Calculated properties

Within DFT-r2SCAN, the (100) surface of Ca3Bi2O in Pbam is found to have a work function φ of 3.0 eV.

Ga2TiO5 in Cmcm was studied in DFT-r2SCAN, where its ΔHf equals -2.5 eV per atom.

a (102)-oriented tetragonal FePt2 surface in I4/mmm was studied in DFT-r2SCAN, where its E_surf equals 2.0 J/m².

Within r2SCAN+rVV10, tetragonal Y3Sn6N11 in P4bm is found to have a magnetic moment per atom of 0.0 μB/atom.

Within DFT-r2SCAN, a dilute Ge dopant in hexagonal Ru7B3 in P63mc is found to have a solution energy of Ge relative to its pure element of 0.53 eV, a dissolution energy of germanium at saturation of 1.08 eV and a change in crystal volume on incorporating a single germanium impurity of 0.4 Å^3.

a (01-1)-oriented triclinic Bi16SiO19(SO3)7 surface in P1 was studied in DFT-r2SCAN, where its E_surf equals 0.5 J/m².

The (113) surface of ScAl2Si in P4/mmm was studied in DFT-r2SCAN, where its work function φ equals 3.8 eV.

a (111)-oriented antiperovskite Co3GaN surface was studied in DFT-r2SCAN, where its work function φ equals 5.0 eV.